According to LAK on r2SCAN geometries, a Ga atom (bonded to 4 O; to 5 O without the defect; 2.18 Å from the defect) at an O vacancy (charge +2; the missing O was bonded to 3 In and 1 Ga; nearest metals In at 2.1 Å, Ga at 2.2 Å, In at 2.3 Å, In at 2.6 Å and Ga at 3.4 Å) in amorphous In-Ga oxide (In:Ga = 1:1) (remark: such values missed their lab check; a learned potential made the glass) has a ⁷¹Ga quadrupolar coupling constant C_Q of 19.1 MHz.
At the LAK on r2SCAN geometries level, a Ga atom (neighbours O at 1.88, 1.90, 1.98 and 2.01 Å; H at 1.65 Å; nearest metal Ga at 2.95 Å; 1.65 Å from the defect) at an O vacancy holding two H (charge +2; as one H on metal and a hydroxyl; the missing O was bonded to 2 Ga and 1 Zn; nearest metals Zn at 1.7 Å, Ga at 1.8 Å, Ga at 3.1 Å, Ga at 3.3 Å and Ga at 3.3 Å) in non-crystalline Ga-Zn oxide of metal composition Ga:Zn = 2:1 (remark: such values missed their lab check; a learned potential made the glass; includes a lasting rearrangement of the glass) shows a ⁷¹Ga quadrupolar coupling constant C_Q of -11.4 MHz and an EFG tensor asymmetry of 0.46.
At the r²SCAN level, a Ga atom (bonded to 5 O at 1.84 to 2.00 Å) in amorphous 1:2:1 indium-gallium-zinc oxide (pristine, quenched model 8) (remark: such values missed their lab check; a learned potential made the glass) shows a ⁷¹Ga quadrupolar coupling constant C_Q of -8.5 MHz and an EFG tensor asymmetry of 0.11.
According to LAK on r2SCAN geometries, a Ga atom (bonded to 5 O; 3.90 Å from the defect) at interstitial H (charge +1; as a hydroxyl; nearest metals Ga at 2.5 Å, In at 2.6 Å, Ga at 2.7 Å, In at 2.9 Å and Ga at 2.9 Å) in amorphous 2:3:1 indium-gallium-zinc oxide (remark: such values missed their lab check; a learned potential made the glass) has a ⁷¹Ga quadrupolar coupling constant C_Q of -9.9 MHz.
At the LAK on r2SCAN geometries level, a Ga atom (bonded to 5 O; to 4 O without the defect; 2.55 Å from the defect) at an O vacancy holding two H (charge 0; as two H on metals; the missing O was bonded to 1 In, 1 Ga and 1 Zn; nearest metals Ga at 1.7 Å, Zn at 2.1 Å, In at 2.2 Å, Zn at 3.4 Å and Ga at 3.5 Å) in amorphous In-Ga-Zn oxide (In:Ga:Zn = 2:1:2) (remark: such values missed their lab check; a learned potential made the glass) shows a ⁷¹Ga quadrupolar coupling constant C_Q of 4.7 MHz.
At the HSE06 on r2SCAN geometries level, a Ga atom (bonded to 5 O; to 4 O without the defect; 2.35 Å from the defect) at an O vacancy (charge +2; the missing O was bonded to 1 Ga and 3 Zn; nearest metals Zn at 1.7 Å, Ga at 2.3 Å, Ga at 2.6 Å, Zn at 2.8 Å and Zn at 2.8 Å) in amorphous In-Ga-Zn oxide (In:Ga:Zn = 1:3:6) (remark: such values missed their lab check; a learned potential made the glass; includes a lasting rearrangement of the glass) shows a ⁷¹Ga quadrupolar coupling constant C_Q of 33.7 MHz.
At the r²SCAN level, a Ga atom (bonded to 4 O at 1.82 to 1.88 Å) (the higher in coupling of 2 such) in non-crystalline In-Ga oxide of metal composition In:Ga = 1:2 (pristine, quenched model 5) (remark: such values missed their lab check; a learned potential made the glass; the sign means little, as η is near 1) shows a ⁷¹Ga quadrupolar coupling constant C_Q of -8.0 MHz and an EFG tensor asymmetry of 0.97.
At the HSE06 on r2SCAN geometries level, a Ga atom (bonded to 4 O; 3.91 Å from the defect) at an O vacancy holding one H (charge +1; as H on metal; the missing O was bonded to 1 In and 2 Ga; nearest metals Ga at 1.7 Å, Ga at 1.8 Å, In at 2.6 Å, Ga at 3.3 Å and In at 3.7 Å) in amorphous In-Ga oxide (In:Ga = 1:5) (remark: such values missed their lab check; a learned potential made the glass) shows a ⁷¹Ga quadrupolar coupling constant C_Q of -23.3 MHz.
According to HSE06 on r2SCAN geometries, a Ga atom (bonded to 4 O at 1.84 to 1.88 Å) in amorphous 1:4:1 indium-gallium-zinc oxide (pristine, quenched model 4) (remark: such values missed their lab check; a learned potential made the glass) has a ⁷¹Ga quadrupolar coupling constant C_Q of -16.4 MHz.
According to r²SCAN, a Ga atom (bonded to 4 O; 3.87 Å from the defect) at an O vacancy (charge 0; the missing O was bonded to 1 In, 1 Ga and 1 Zn; nearest metals In at 1.8 Å, Ga at 2.5 Å, Zn at 2.6 Å, Zn at 2.7 Å and In at 3.3 Å) in amorphous 3:2:1 indium-gallium-zinc oxide (remark: such values missed their lab check; a learned potential made the glass; it may ionize in a larger cell) has a ⁷¹Ga quadrupolar coupling constant C_Q of 10.4 MHz and an EFG tensor asymmetry of 0.79.
At the r²SCAN level, a Ga atom (bonded to 4 O; 3.83 Å from the defect) at an O vacancy with one H 3.4 Å away (charge -1; as H on metal; the missing O was bonded to 2 Ga and 2 Zn; the metals nearest to the vacant site are Zn at 1.3 Å, Zn at 1.6 Å, Ga at 2.3 Å, In at 2.8 Å and Ga at 3.2 Å) in amorphous InGaZnO4 (cooled at 3 K/ps) (remark: such values missed their lab check; a learned potential made the glass; it may ionize in a larger cell; metals trap two of the electrons, and in HSE06 such forms are almost never as stable as charge +1; the sign means little, as η is near 1) shows a ⁷¹Ga quadrupolar coupling constant C_Q of 17.9 MHz and an EFG tensor asymmetry of 0.94.
At the HSE06 on r2SCAN geometries level, a Ga atom (with a share of the trapped electrons; neighbours O at 1.94, 1.97, 2.01 and 2.04 Å; nearest metal Ga at 2.52 Å; 1.43 Å from the defect) at an O vacancy (charge 0; the missing O was bonded to 3 Ga; nearest metals Ga at 1.4 Å, Ga at 1.7 Å, Ga at 2.3 Å, Ga at 3.3 Å and Ga at 3.4 Å) in Ga2O3 (amorphous) (remark: such values missed their lab check; a learned potential made the glass; includes a lasting rearrangement of the glass) shows a ⁷¹Ga quadrupolar coupling constant C_Q of -18.0 MHz and an EFG tensor asymmetry of 0.84.
According to HSE06 on r2SCAN geometries, a Ga atom (with a share of the trapped electrons; neighbours O at 1.86, 1.90 and 1.94 Å; nearest metal Ga at 2.48 Å; 3.92 Å from the defect) at interstitial H (charge -1; as a hydroxyl; nearest metals Ga at 2.4 Å, Ga at 2.5 Å, Ga at 2.5 Å, Ga at 2.7 Å and Ga at 2.9 Å) in non-crystalline Ga-Zn oxide of metal composition Ga:Zn = 5:1 (remark: such values missed their lab check; a learned potential made the glass; metals trap two of the electrons; includes a lasting rearrangement of the glass) has a ⁷¹Ga quadrupolar coupling constant C_Q of -26.2 MHz and an EFG tensor asymmetry of 0.78.
At the HSE06 on r2SCAN geometries level, a Ga atom (bonded to 4 O at 1.82 to 1.90 Å) (the lower in coupling of 2 such) in non-crystalline Ga-Zn oxide of metal composition Ga:Zn = 1:1 (pristine, quenched model 6) (remark: such values missed their lab check; a learned potential made the glass) shows a ⁷¹Ga quadrupolar coupling constant C_Q of -14.5 MHz.
According to r²SCAN, a Ga atom (bonded to 4 O; 3.67 Å from the defect) at interstitial H (charge -1; as H on metal; nearest metals Zn at 1.6 Å, Zn at 1.7 Å, Ga at 2.5 Å, Zn at 2.9 Å and Zn at 2.9 Å) in amorphous Ga-Zn oxide (Ga:Zn = 1:2) (remark: such values missed their lab check; a learned potential made the glass; usually not the lowest form at this charge; includes a lasting rearrangement of the glass) has a ⁷¹Ga quadrupolar coupling constant C_Q of -25.1 MHz and an EFG tensor asymmetry of 0.66.
According to HSE06 on r2SCAN geometries, a Ga atom (neighbours O at 1.83, 1.84 and 1.86 Å; H at 1.60 Å; nearest metal Zn at 2.89 Å; 1.6 Å from the defect) at an O vacancy holding one H (charge +1; as H on metal; the missing O was bonded to 1 Ga and 3 Zn; nearest metals Ga at 1.8 Å, Zn at 2.0 Å, Zn at 2.5 Å, Zn at 2.7 Å and Ga at 3.2 Å) in non-crystalline Ga-Zn oxide of metal composition Ga:Zn = 1:5 (remark: such values missed their lab check; a learned potential made the glass) has a ⁷¹Ga quadrupolar coupling constant C_Q of 14.8 MHz and an EFG tensor asymmetry of 0.85.